Simulation summary

KNa2CuAg2As2 (C2/m); r2SCAN meta-GGA; average volume per atom 23 Å³ per atom